Calculated properties

According to r2SCAN+rVV10, Li2TiF6 (space group P-31m) has a ΔH_f of -3.5 eV per atom.